Computed values

According to r2SCAN, AgBi16Zr15O56 [P1] has a calculated band gap of 0.66 eV.
According to HSE06, ZrCoBi [F-43m] has a calculated least direct gap of 2.28 eV and a calculated band gap with spin-orbit coupling of 1.25 eV.
According to r2SCAN, the (001) surface of Nb4Mo7Au6Si20 [I4/mmm] (alternative termination) has a work function of 4.95 eV.
At the r2SCAN level, Na2Ba2(O2)3 [C2/m] shows a shear modulus of 33 GPa and a Young's modulus of 84 GPa.
According to r2SCAN, SrBe4O5 [Pnna] has an energy of formation of -2.85 eV/atom.
At the r2SCAN level, Pr3VO7 [P63] shows a bulk modulus of 117 GPa.
According to r2SCAN, the (10-12) surface of Ca10(O2)(PO4)6 [P-3] has a surface energy of 0.91 J/m2.
According to r2SCAN+U, Li2Ni3FeSc2O8 [C2] has a shear modulus of 104 GPa and a Young's modulus of 259 GPa.
At the r2SCAN level, the (010) surface of Cu3SeI2 [Imm2] shows a work function of 5.21 eV.
According to r2SCAN, Zr24GeO47 [P1] has a shear modulus of 87 GPa and a Young's modulus of 226 GPa.
According to r2SCAN+rVV10, Pb7BiTe8 [Fm-3m] (spin-unpolarized) has an energy of formation of -0.41 eV/atom.
At the HSE06 level, ordered Sn0.125Ge0.75Si0.125 [R3m] shows a calculated band gap of 0.41 eV.